First-principles data

Task: estimate the r2SCAN result for Mg2Hg3Se3Te2 (R3m) (+3% biaxial strain in the (0001) plane).
Answer: length of lattice vector a 4.579 Å, unit cell dimension c 52.55 Å, D$_{calc}$ 5.965 g/cm^3, mean nearest-neighbor separation 2.687 Å, smallest first-neighbour distance of selenium 2.571 Å and distance from selenium to the furthest atom in its first coordination sphere 2.752 Å

Task: estimate the r2SCAN result for NbVAu$_2$ (P4/mmm).
Answer: length of lattice vector a 2.803 Å, unit cell dimension c 4.156 Å, D$_{calc}$ 13.67 g/cm^3, mean nearest-neighbor separation 2.803 Å, average bond length from Nb to its 12 closest atoms 2.849 Å and average bond length from V to its 12 closest atoms 2.849 Å

Q: What does r2SCAN give for BaSr3Pd (Pm-3m)?
A: The length of lattice vector a is 6.154 Å, the D$_{calc}$ is 3.609 g/cm^3 and the mean nearest-neighbor separation is 3.332 Å.

Q: What does r2SCAN give for CuAlSTe (Cc) (+3% biaxial strain in the (001) plane)?
A: The length of lattice vector a is 8.241 Å, the lattice constant b is 8.241 Å, the unit cell dimension c is 6.738 Å, the D$_{calc}$ is 4.519 g/cm^3, the mean nearest-neighbor separation is 2.390 Å and the smallest first-neighbour distance of tellurium is 2.618 Å.

Q: What does PBEsol give for Y5C (C2/m)?
A: The length of lattice vector a is 6.114 Å, the lattice constant b is 3.529 Å, the unit cell dimension c is 15.04 Å, the D$_{calc}$ is 4.716 g/cm^3, the mean nearest-neighbor separation is 2.966 Å and the average bond length from C to its 6 closest atoms is 2.441 Å.

Task: estimate the r2SCAN result for Cu$_3$Se$_2$ (R32).
Answer: length of lattice vector a 6.262 Å, unit cell dimension c 7.424 Å, D$_{calc}$ 6.887 g/cm^3, mean nearest-neighbor separation 2.458 Å and average bond length from Se to its 6 closest atoms 2.483 Å
Experimentally, Cu3Se2 (umangite, P-421m) has a density of 6.604 g/cm³ (X-ray density).

Q: What does r2SCAN give for Pb$_3$CdSTe$_3$ (R3m)?
A: The length of lattice vector a is 4.443 Å, the unit cell dimension c is 43.39 Å, the D$_{calc}$ is 7.715 g/cm^3 and the mean nearest-neighbor separation is 3.087 Å.

Task: estimate the r2SCAN result for spinel ZnGa2O4 (Fd-3m).
Answer: length of lattice vector a 8.328 Å, D$_{calc}$ 6.183 g/cm^3 and mean nearest-neighbor separation 1.976 Å
Experimentally, it has a = 8.323 Å (spinel) and a density of 6.08 g/cm³ (spinel, X-ray density).

Q: What does r2SCAN give for Ba3SrO4 (Pm-3m)?
A: The length of lattice vector a is 5.462 Å, the D$_{calc}$ is 5.744 g/cm^3, the mean nearest-neighbor separation is 2.731 Å and the average bond length from Ba to its 6 closest atoms is 2.731 Å.

Task: estimate the r2SCAN result for GaAlN2 (P4/nmm) (at 4 GPa).
Answer: length of lattice vector a 2.907 Å, unit cell dimension c 8.245 Å, D$_{calc}$ 5.946 g/cm^3, mean nearest-neighbor separation 2.016 Å, smallest first-neighbour distance of nitrogen 1.985 Å and distance from nitrogen to the furthest atom in its first coordination sphere 2.143 Å

Task: estimate the PBEsol result for InPb (Fddd) (remark: doubtful: the k-mesh, or the interpolation on it, may be too coarse).
Answer: length of lattice vector a 6.932 Å, lattice constant b 6.922 Å and unit cell dimension c 9.345 Å

Q: What does HSE06 give for InGa3AlN5 (R3m) (+0.8% biaxial strain in the (0001) plane)?
A: The length of lattice vector a is 3.252 Å, the unit cell dimension c is 39.66 Å, the D$_{calc}$ is 5.775 g/cm^3, the mean nearest-neighbor separation is 1.946 Å, the smallest first-neighbour distance of gallium is 1.921 Å and the distance from gallium to the furthest atom in its first coordination sphere is 1.983 Å.

Q: What does r2SCAN give for Si$_3$C (Imm2)?
A: The length of lattice vector a is 3.414 Å, the lattice constant b is 11.52 Å, the unit cell dimension c is 6.092 Å, the D$_{calc}$ is 2.670 g/cm^3, the mean nearest-neighbor separation is 2.001 Å and the smallest first-neighbour distance of silicon is 1.992 Å.

Q: What does HSE06 give for Pb$_4$S$_2$SeTe (I$\bar{4}$m2) (external pressure of 0.5 GPa)?
A: The length of lattice vector a is 6.173 Å, the unit cell dimension c is 12.24 Å, the D$_{calc}$ is 7.826 g/cm^3, the mean nearest-neighbor separation is 2.972 Å, the smallest first-neighbour distance of selenium is 3.091 Å and the distance from selenium to the furthest atom in its first coordination sphere is 3.148 Å.

Q: What does r2SCAN give for MgHF (I2$_1$2$_1$2$_1$)?
A: The length of lattice vector a is 5.927 Å, the lattice constant b is 6.035 Å, the unit cell dimension c is 8.378 Å, the D$_{calc}$ is 0.982 g/cm^3, the mean nearest-neighbor separation is 1.819 Å and the average bond length from Mg to its 4 closest atoms is 1.831 Å.

Task: estimate the r2SCAN result for VRh (P2/m) (+2% biaxial strain in the (001) plane).
Answer: length of lattice vector a 4.574 Å, lattice constant b 2.809 Å, unit cell dimension c 6.439 Å, D$_{calc}$ 9.318 g/cm^3, mean nearest-neighbor separation 2.524 Å and smallest first-neighbour distance of vanadium 2.480 Å

Q: What does r2SCAN give for Ba2TeH2 (P-3m1) (at 8 GPa)?
A: The length of lattice vector a is 4.380 Å, the unit cell dimension c is 7.510 Å, the D$_{calc}$ is 5.379 g/cm^3, the mean nearest-neighbor separation is 2.708 Å and the ⟨d⟩ from the Te site to its 6 NNs is 3.287 Å.

Q: What does PBEsol give for KMg$_4$Sb$_3$ (P4/mmm)?
A: The length of lattice vector a is 4.672 Å, the unit cell dimension c is 10.98 Å, the D$_{calc}$ is 3.474 g/cm^3 and the mean nearest-neighbor separation is 2.975 Å.

Task: estimate the PBEsol result for LaPt$_3$Al$_2$ (P6/mmm).
Answer: length of lattice vector a 5.594 Å, unit cell dimension c 3.954 Å, D$_{calc}$ 12.06 g/cm^3 and mean nearest-neighbor separation 2.665 Å

Task: estimate the r2SCAN result for AgCNS (R3m) (under uniaxial strain of +0.5% in the [1$\bar{1}$00] direction).
Answer: length of lattice vector a 4.261 Å, unit cell dimension c 17.42 Å, D$_{calc}$ 3.031 g/cm^3, mean nearest-neighbor separation 1.545 Å, smallest first-neighbour distance of sulfur 1.655 Å and distance from sulfur to the furthest atom in its first coordination sphere 1.655 Å
In experiments on unstrained AgCNS (C2/c), the density is 3.746 g/cm³.

Task: estimate the r2SCAN result for ScSbO4 (Cmmm).
Answer: length of lattice vector a 6.612 Å, lattice constant b 6.887 Å, unit cell dimension c 3.138 Å, D$_{calc}$ 5.362 g/cm^3, mean nearest-neighbor separation 1.996 Å and smallest first-neighbour distance of oxygen 1.948 Å

Task: estimate the r2SCAN result for D019 titanium trialuminide.
Answer: length of lattice vector a 5.530 Å, unit cell dimension c 4.712 Å, D$_{calc}$ 3.427 g/cm^3 and mean nearest-neighbor separation 2.763 Å
In the lab, TiAl3 (I4/mmm) shows a density of 3.4 g/cm³.

Task: estimate the r2SCAN result for MgCd2Hg2Te5 (I-4m2).
Answer: length of lattice vector a 4.641 Å, unit cell dimension c 32.55 Å, D$_{calc}$ 6.102 g/cm^3 and mean nearest-neighbor separation 2.828 Å

Q: What does PBEsol give for indium bismuthide (P4/nmm) (+0.8% (001) biaxial strain)?
A: The length of lattice vector a is 4.935 Å, the unit cell dimension c is 4.819 Å, the D$_{calc}$ is 9.164 g/cm^3, the mean nearest-neighbor separation is 3.135 Å, the smallest first-neighbour distance of indium is 3.135 Å and the distance from indium to the furthest atom in its first coordination sphere is 3.796 Å.
Experimentally, unstrained InBi (PH4I type (B10), P4/nmm) has a = 5, c = 4.77 Å.